* PtSn4-type IrSn4: r2SCAN+rVV10 electronic density of states near the Fermi level (within about 0.2 eV) 0.358 states/eV per atom
* LuFe2CoC (P4/mmm), fixed ScFe2CoC cell: r²SCAN (remark: doubtful: a control may not isolate what it is meant to, or may not be quite as described) electronic density of states near the Fermi level (within about 0.2 eV) 1.020 states/eV per atom, spin polarization near the Fermi level -47.66 %, C11 145.1 GPa, C12 109.3 GPa, C13 8.71 GPa, C33 153.4 GPa
* Cr8Al (I4/mmm), uniaxially strained by +0.5% along [001]: MS2 electronic density of states near the Fermi level (within about 0.2 eV) 0.682 states/eV per atom
* MoRh3Pt4 (I4/mmm): WC electronic density of states near the Fermi level (within about 0.2 eV) 1.275 states/eV per atom
* NbS (P-6m2): PBEsol electronic density of states near the Fermi level (within about 0.2 eV) 0.596 states/eV per atom, average Fermi velocity 5.856 10⁵ m/s
* Ba2Ga3Al4Ge (P-4m2): r²SCAN electronic density of states near the Fermi level (within about 0.2 eV) 0.200 states/eV per atom
* Pt5NiAg4 (P4/mmm), on the lattice of Pt5NiZn4: BEEF-vdW electronic density of states near the Fermi level (within about 0.2 eV) 0.776 states/eV per atom, largest on-site spin moment 0.827 μ_B
* ScBN2 (C2/m), uniaxially strained by -1% along [100]: PBEsol electronic density of states near the Fermi level (within about 0.2 eV) 0.104 states/eV per atom, elastic strain energy 1.002 meV/atom, uniaxial stress (+ tensile, − compressive) -3.717 GPa
* V4TaC5 (I4/m): HISS electronic density of states near the Fermi level (within about 0.2 eV) 0.397 states/eV per atom
* Li7Ag2 (P-31m): PBEsol electronic density of states near the Fermi level (within about 0.2 eV) 0.354 states/eV per atom
* Sc2SiSe (R-3m), on the lattice of Sc2SiS: PBEsol electronic density of states near the Fermi level (within about 0.2 eV) 0.300 states/eV per atom, average Fermi velocity 4.592 10⁵ m/s
* YNiAl2 (Cmcm): optB86b-vdW+U+SOC electronic density of states near the Fermi level (within about 0.2 eV) 0.474 states/eV per atom